Within PET-OMAD-S (machine-learned potential), sinoite (Si$_2$N$_2$O) ((001) biaxial strain, ε = +1.5%) is found to have a lattice thermal conductivity at 300 K, averaged over x, y and z of 75.06 W m⁻¹ K⁻¹ and an isotopically pure lattice thermal conductivity κ$_{pure}$ at 300 K, averaged over x, y and z of 76.28 W m⁻¹ K⁻¹.

Within PET-MAD-S 1.6+D3(BJ) (machine-learned potential), rhombohedral SrCaTe$_2$ [R$\bar{3}$m, rhombohedral] is found to have a lattice thermal conductivity at 300 K, averaged over x, y and z of 6.578 W m⁻¹ K⁻¹, a lattice contribution to the thermal conductivity normal to the c axis at 300 K of 6.273 W m⁻¹ K⁻¹, a c-axis lattice thermal conductivity at 300 K of 7.188 W m⁻¹ K⁻¹ and an isotopically pure lattice thermal conductivity κ$_{pure}$ at 300 K, averaged over x, y and z of 6.782 W m⁻¹ K⁻¹.